First-principles data

optB88-vdW//rev-vdW-DF2 run on deposition of solid Mo from gaseous Mo(C₆H₆)₂ and (CH₃)₃CNH₂ by Mo(C₆H₆)₂ + 3 (CH₃)₃CNH₂ → Mo + 3 CH₃CN + 9 C₂H₄, with all other species gaseous (remark: this method missed its lab check, putting depositions too far uphill) finished: free energy of reaction, ΔGr, at 300 °C and a partial pressure of 1 bar for each gas = -0.11 eV